Q: What does r2SCAN+rVV10 give for Ba₂Pd₄GaSn in Pmm2, no. 25?
A: The decomposition energy ΔEd (compound minus competing phases) is 31 meV per atom and the electronic DOS g(EF) is 0.37 per eV per atom.

Task: estimate the r2SCAN+U result for iron(II) molybdate in I4₁md, no. 109.
Answer: decomposition energy ΔEd (compound minus competing phases) 25 meV per atom

Task: estimate the hybrid DFT (HSE06) result for BaCaN₂H₂ in I4/mcm, no. 140.
Answer: decomposition energy ΔEd (compound minus competing phases) 92 meV per atom

Task: estimate the r2SCAN+rVV10 result for mercury(I) oxide in P1̄, no. 2.
Answer: decomposition energy ΔEd (compound minus competing phases) 18 meV per atom

Task: estimate the r2SCAN+rVV10 result for V₂PO₄N in Cc, no. 9.
Answer: decomposition energy ΔEd (compound minus competing phases) 61 meV per atom

Q: What does r2SCAN+rVV10 give for PtI3Cl in Cc?
A: The decomposition energy ΔEd (compound minus competing phases) is 23 meV per atom.

Task: estimate the r2SCAN+rVV10 result for Cd3AsAt3 in Amm2.
Answer: decomposition energy ΔEd (compound minus competing phases) 15 meV per atom

Q: What does DFT (r2SCAN) give for Cu₂ThO₄ in I4₁/a, no. 88?
A: The decomposition energy ΔEd (compound minus competing phases) is 75 meV per atom.

Task: estimate the DFT (r2SCAN) result for Li₂Ni₇ in P3̄1m, no. 162.
Answer: decomposition energy ΔEd (compound minus competing phases) 44 meV per atom

Q: What does DFT (r2SCAN) give for TiWMoOs in F4̄3m, no. 216?
A: The decomposition energy ΔEd (compound minus competing phases) is 61 meV per atom.

Q: What does r2SCAN+U give for NiMnAl2O6 in R3?
A: The decomposition energy ΔEd (compound minus competing phases) is 18 meV per atom.

Task: estimate the r2SCAN+rVV10 result for CsBaCl3 in Pnma.
Answer: decomposition energy ΔEd (compound minus competing phases) 32 meV per atom